First-principles data

## Ba2Pd3AuSn4 in P-4m2, neutral Sn vacancy (site 1 of 3), 30-atom cell, from the pure elements
MACE-MPA-0 (machine-learned potential) results
formation energy E_f: 1.57 eV